{"compound": "bromine diffusing through bulk rhodium", "method": "PBEsol", "remark": "the same calculation in r2SCAN missed its lab check", "vacancy-mediated migration barrier of substitutional Br on Rh sites, as an Br–vacancy pair [eV]": 2.26}